Q: What does r2SCAN give for an O atom (bonded to 3 Ga; 3.09 Å from the defect) at an O vacancy (charge 0; the missing O was bonded to 3 Ga; nearest metals Ga at 1.5 Å, Ga at 1.7 Å, Ga at 1.9 Å, Ga at 3.6 Å and Ga at 3.6 Å) in indium gallium oxide (amorphous, 1 In per 5 Ga) (remark: such values missed their lab check; a learned potential made the glass)?
A: The ¹⁷O quadrupole coupling C_Q (eQV_zz/h) is 6.32 MHz and the asymmetry parameter of the nuclear quadrupole interaction is 0.09.

Task: estimate the HSE06 on r2SCAN geometries result for an O atom (neighbours Ga at 1.80 Å (which has 4 O), Ga at 1.98 Å (5 O), In at 2.29 Å (6 O); 2.59 Å from the defect) at an O vacancy holding one H (charge +1; as H on metal; the missing O was bonded to 1 In and 3 Ga; nearest metals Ga at 1.9 Å, Ga at 1.9 Å, Ga at 2.4 Å, In at 2.7 Å and Ga at 3.2 Å) in amorphous In-Ga oxide (In:Ga = 1:2) (remark: such values missed their lab check; a learned potential made the glass).
Answer: ¹⁷O quadrupole coupling C_Q (eQV_zz/h) -4.04 MHz and asymmetry parameter of the nuclear quadrupole interaction 0.61

Q: What does LAK on r2SCAN geometries give for an O atom (bonded to 2 In and 2 Zn at 1.99 to 2.19 Å) in indium zinc oxide (amorphous, 5 In per 1 Zn) (defect-free quenched configuration #3) (remark: such values missed their lab check; a learned potential made the glass)?
A: The ¹⁷O quadrupole coupling C_Q (eQV_zz/h) is 1.31 MHz.

Task: estimate the r2SCAN result for an O atom (bonded to 3 Ga; 3.28 Å from the defect) at interstitial H (charge -1; as a hydroxyl; nearest metals Ga at 2.5 Å, Ga at 2.6 Å, Ga at 3.1 Å, Ga at 3.1 Å and Ga at 3.2 Å) in a-Ga2O3 (remark: such values missed their lab check; a learned potential made the glass; metals trap two of the electrons; includes a lasting rearrangement of the glass).
Answer: ¹⁷O quadrupole coupling C_Q (eQV_zz/h) 6.24 MHz and asymmetry parameter of the nuclear quadrupole interaction 0.20

Task: estimate the LAK on r2SCAN geometries result for an O atom (bonded to 3 In and 1 Zn; 2.78 Å from the defect) at an O vacancy holding one H (charge +1; as H on metal; the missing O was bonded to 2 In and 2 Zn; nearest metals Zn at 2.0 Å, In at 2.2 Å, Zn at 2.3 Å, In at 2.4 Å and In at 2.8 Å) in indium zinc oxide (amorphous, 1 In per 5 Zn) (remark: such values missed their lab check; a learned potential made the glass).
Answer: ¹⁷O quadrupole coupling C_Q (eQV_zz/h) -2.01 MHz

Q: What does r2SCAN with semicore states give for an O atom (bonded to 1 In and 3 Zn at 2.01 to 2.17 Å) in amorphous In-Zn oxide (In:Zn = 1:2) (defect-free, quenched sample 6) (remark: such values missed their lab check; a learned potential made the glass)?
A: The ¹⁷O quadrupole coupling C_Q (eQV_zz/h) is -1.03 MHz.

Task: estimate the r2SCAN with semicore states result for an O atom (bonded to 2 In and 2 Ga at 2.00 to 2.28 Å) in a-InGaZnO (In:Ga:Zn = 3:2:1) (defect-free quenched configuration #8) (remark: such values missed their lab check; a learned potential made the glass).
Answer: ¹⁷O quadrupole coupling C_Q (eQV_zz/h) -2.58 MHz

Q: What does r2SCAN give for an O atom (bonded to 2 Ga and 1 Zn; 3.54 Å from the defect) at interstitial H (charge -1; as a hydroxyl; nearest metals Zn at 2.4 Å, Zn at 2.4 Å, Zn at 2.7 Å, Zn at 2.9 Å and Ga at 3.3 Å) in gallium zinc oxide (amorphous, 1 Ga per 2 Zn) (remark: such values missed their lab check; a learned potential made the glass; metals trap two of the electrons, and in HSE06 such forms are almost never as stable as charge +1; includes a lasting rearrangement of the glass)?
A: The ¹⁷O quadrupole coupling C_Q (eQV_zz/h) is 5.52 MHz and the asymmetry parameter of the nuclear quadrupole interaction is 0.49.

Task: estimate the HSE06 on r2SCAN geometries result for an O atom (bonded to 4 Zn; 3.69 Å from the defect) at an O vacancy (charge 0; the missing O was bonded to 1 Ga and 2 Zn; nearest metals Zn at 1.6 Å, Zn at 1.6 Å, Ga at 1.6 Å, Zn at 3.2 Å and Zn at 3.4 Å) in gallium zinc oxide (amorphous, 1 Ga per 5 Zn) (remark: such values missed their lab check; a learned potential made the glass).
Answer: ¹⁷O quadrupole coupling C_Q (eQV_zz/h) 2.39 MHz

Task: estimate the HSE06 on r2SCAN geometries result for an O atom (bonded to 1 Ga and 2 Zn; 3.01 Å from the defect) at interstitial H (charge +1; as a hydroxyl; nearest metals Ga at 2.6 Å, Zn at 2.6 Å, In at 2.7 Å, In at 2.7 Å and In at 2.7 Å) in a-InGaZnO (In:Ga:Zn = 2:3:1) (remark: such values missed their lab check; a learned potential made the glass; the structure isn't a minimum in HSE06; includes a lasting rearrangement of the glass).
Answer: ¹⁷O quadrupole coupling C_Q (eQV_zz/h) 3.81 MHz

Task: estimate the r2SCAN result for an O atom (bonded to 2 In and 1 Ga; 2.02 Å from the defect) at interstitial H (charge -1; as a hydroxyl; nearest metals In at 2.8 Å, In at 2.9 Å, Ga at 2.9 Å, In at 3.0 Å and In at 3.1 Å) in indium gallium oxide (amorphous, 2 In per 1 Ga) (remark: such values missed their lab check; a learned potential made the glass; metals trap two of the electrons, and in HSE06 such forms are almost never as stable as charge +1; includes a lasting rearrangement of the glass).
Answer: ¹⁷O quadrupole coupling C_Q (eQV_zz/h) 4.10 MHz and asymmetry parameter of the nuclear quadrupole interaction 0.49

Q: What does LAK on r2SCAN geometries give for an O atom (bonded to 2 Ga and 1 Zn; 2.80 Å from the defect) at an O vacancy (charge +2; the missing O was bonded to 2 Ga and 1 Zn; nearest metals Zn at 2.0 Å, Ga at 2.4 Å, Ga at 3.0 Å, Zn at 3.5 Å and In at 3.6 Å) in a-InGaZnO (In:Ga:Zn = 1:4:1) (remark: such values missed their lab check; a learned potential made the glass)?
A: The ¹⁷O quadrupole coupling C_Q (eQV_zz/h) is 4.56 MHz.

Q: What does r2SCAN give for an O atom (bonded to 4 In; 3.04 Å from the defect) at an O vacancy (charge 0; the missing O was bonded to 2 In and 1 Ga; nearest metals Ga at 1.5 Å, In at 1.6 Å, In at 2.3 Å, In at 3.2 Å and In at 3.5 Å) in a-InGaZnO (In:Ga:Zn = 10:1:1) (remark: such values missed their lab check; a learned potential made the glass)?
A: The ¹⁷O quadrupole coupling C_Q (eQV_zz/h) is -1.64 MHz and the asymmetry parameter of the nuclear quadrupole interaction is 0.65.

Task: estimate the HSE06 on r2SCAN geometries result for an O atom (bonded to 2 In and 2 Zn; 3.16 Å from the defect) at interstitial H (charge -1; as a hydroxyl; nearest metals In at 2.3 Å, Zn at 2.5 Å, In at 2.5 Å, In at 2.7 Å and Zn at 3.0 Å) in amorphous In-Ga-Zn oxide (In:Ga:Zn = 5:1:3) (remark: such values missed their lab check; a learned potential made the glass; metals trap two of the electrons, and in HSE06 such forms are almost never as stable as charge +1; includes a lasting rearrangement of the glass).
Answer: ¹⁷O quadrupole coupling C_Q (eQV_zz/h) 2.26 MHz

Task: estimate the LAK on r2SCAN geometries result for an O atom (bonded to 1 In and 3 Zn; 3.04 Å from the defect) at interstitial H (charge -1; as a hydroxyl; nearest metals In at 2.2 Å, Zn at 2.3 Å, Zn at 2.3 Å, Zn at 2.5 Å and Zn at 2.8 Å) in indium zinc oxide (amorphous, 1 In per 1 Zn) (remark: such values missed their lab check; a learned potential made the glass; it may ionize in a larger cell; metals trap two of the electrons, and in HSE06 such forms are almost never as stable as charge +1).
Answer: ¹⁷O quadrupole coupling C_Q (eQV_zz/h) 1.79 MHz

Q: What does r2SCAN give for an O atom (bonded to 1 Ga and 2 Zn; 3.23 Å from the defect) at interstitial H (charge -1; as H on metal; nearest metals Zn at 1.7 Å, Ga at 1.8 Å, Zn at 3.1 Å, Zn at 3.2 Å and Ga at 3.2 Å) in gallium zinc oxide (amorphous, 1 Ga per 1 Zn) (remark: such values missed their lab check; a learned potential made the glass; usually not the lowest form at this charge)?
A: The ¹⁷O quadrupole coupling C_Q (eQV_zz/h) is 5.36 MHz and the asymmetry parameter of the nuclear quadrupole interaction is 0.41.